formula  case  functional  remark  segregation energy from its most stable site in bulk Ir (negative if bound) (most stable site) [eV]
carbon at the Σ5 [001](310) symmetrical tilt grain boundary in fcc iridium  1.07 solute atoms per nm²  DFT (r2SCAN)  this method missed its lab check  -1.92